Crystal  Symmetry  System  Method  Remark  Result
(001) Sn$_2$In surface  I4/mmm, no. 139  film thickness 14.7 Å  WC  doubtful  near-Fermi-level density of states (DOS, window half-width ≈ 0.2 eV) 0.625 states/eV per atom
GaV$_2$C  R3m, no. 160  -  mTASK  -  near-Fermi-level density of states (DOS, window half-width ≈ 0.2 eV) 0.506 states/eV per atom; average v$_F$ 3.477 10⁵ m/s
(100) VO surface  P4/nmm, no. 129  film thickness 4.2 Å  WC  -  near-Fermi-level density of states (DOS, window half-width ≈ 0.2 eV) 1.030 states/eV per atom
BaPd2Al5  Immm  (010) surface, 11.0 Å film  r2SCAN+SOC  -  near-Fermi-level density of states (DOS, window half-width ≈ 0.2 eV) 0.404 states/eV per atom
Nb6Mo5Ge  Immm  (001) surface, 6.8 Å film  r2SCAN+SOC  -  near-Fermi-level density of states (DOS, window half-width ≈ 0.2 eV) 1.099 states/eV per atom
(11$\bar{2}$0) ordered Sr$_{0.375}$Ca$_{0.625}$ surface  R$\bar{3}$m, no. 166  film thickness 6.0 Å  optB88-vdW  doubtful  near-Fermi-level density of states (DOS, window half-width ≈ 0.2 eV) 1.659 states/eV per atom
Ni7Al  I4/mmm  (100) surface, 8.7 Å film  GAM  -  near-Fermi-level density of states (DOS, window half-width ≈ 0.2 eV) 1.522 states/eV per atom; spin polarization near the Fermi level -76.61 %; largest atomic spin magnetic moment 0.737 μ_B
LaYRhCu  F-43m  (110) surface, 7.4 Å film  GGA-PBEsol  doubtful  near-Fermi-level density of states (DOS, window half-width ≈ 0.2 eV) 0.841 states/eV per atom